PBEsol run on Magnéli phase V5O9 [P-1, #2] finished: net magnetic moment μ = 0.50 μ_B/atom
PBE run on manganese orthosilicate (Mn2SiO4) [Pnma, #62] (remark: in its own antiferromagnetic order) finished: net magnetic moment μ = 0.00 μ_B/atom
revPBE+D3 run on PbTaSe2 [P-6m2, #187] finished: net magnetic moment μ = 0.00 μ_B/atom
r²SCAN+D4 run on BaTm2CuO5 [Pnma] (remark: in its own antiferromagnetic order; 4f moments left out) finished: net magnetic moment μ = 0.00 μ_B/atom